PBE with spin-orbit coupling in second variation run on Ca2Ni17 (R-3m) finished: magneto-crystalline anisotropy coefficient K within GGA-PBE = 0.38 MJ/m³, magnetocrystalline anisotropy energy per magnetic atom (PBE) = 0.033 meV, m_orb of the most magnetic atom (PBE) = 0.046 Bohr magnetons